Task: estimate the DFT (PBE) result for In₄S₃Se₃ [R32, no. 155] ((101̄0) biaxial strain, ε_∥ = -3.6%, ε_⊥ = 0) (remark: without LO-TO splitting).
Answer: top zone-centre optical mode 310 1/cm

Task: estimate the DFT (PBEsol) result for RuCoAl₂ [Fm3̄m, no. 225].
Answer: E_form -0.62 eV atom⁻¹

Q: What does GFN1-xTB (tight binding) give for Ag [Fm3̄m, no. 225]?
A: The bulk modulus B_0 is 113 GPa.
Measurements on it find a bulk modulus of 105 GPa.

Q: What does vdW-DF-cx give for SbB₃N₄ [Pm, no. 6] (constrained to the AlB₃N₄ lattice)?
A: The electronic density of states near the Fermi level (within about 0.2 eV) is 0.093 states/eV per atom.

Task: estimate the HSE06@PBE result for Zn₄S₂SeTe [Pmm2, no. 25] ((010) in-plane biaxial strain of -1%).
Answer: computed electronic band gap 2.11 eV

Task: estimate the DFT (PBEsol) result for EuPbSeTe [R3m, no. 160] ((0001) in-plane biaxial strain of -1.5%).
Answer: maximum site-projected spin moment 6.613 Bohr magnetons, strain-induced change in total energy 2.778 meV atom⁻¹ and average in-plane stress (σ_xx + σ_yy)/2 (tensile > 0) -0.915 GPa

Q: What does r2SCAN meta-GGA give for In₃Ga₂AlP₆ [Cm, no. 8]?
A: The reciprocal of the direction-averaged inverse hole effective mass is 0.280 m_e.

Task: estimate the DFT-LDA result for Zr₃HfO₈ [P4/mmm, no. 123] (at 6 GPa) (remark: doubtful).
Answer: reciprocal of the direction-averaged inverse hole effective mass 0.708 m_e

Q: What does GW (G₀W₀@PBE) give for Sc₄InN₅ [I4/m, no. 87]?
A: The computed smallest direct gap is 2.462 eV.

Task: estimate the HSE03 result for AgTaO3 [R-3c].
Answer: computed smallest direct gap 3.157 eV

Task: estimate the DFT (PBE) result for Ga₃AlP₃As [Amm2, no. 38] (+2.4% [100] uniaxial strain).
Answer: maximum first-shell bond length around phosphorus 2.430 Å and average lateral strain -0.530 %

Q: What does vdW-DF-cx give for In₃Ag₅O₄ [P2, no. 3] (remark: doubtful: it includes the strain energy of another functional's geometry)?
A: The E_form is -0.30 eV atom⁻¹.

Task: estimate the GW (G₀W₀@PBE) result for InF₃ [Pm3̄m, no. 221] (constrained to the ScF₃ lattice).
Answer: computed smallest direct gap 9.316 eV
When unstrained InF3 (R-3c) is measured, the band gap is 8.2 eV.

Task: estimate the PBE+rVV10L result for SrZn₂P₂ [P3̄m1, no. 164].
Answer: V/N 20.6 Å³/atom

Task: estimate the DFT (PBE) result for Ge3Si [P-4m2] (-0.75% uniaxial strain along [100]) (remark: doubtful: the gap is so narrow that the bands may be crossed or inverted).
Answer: computed smallest direct gap 0.397 eV

Q: What does SevenNet-0 (machine-learned potential) give for Zn2SnGeO6 [R3] (+1.5% biaxial strain in the (10-10) plane)?
A: The V/N is 11.0 Å³/atom.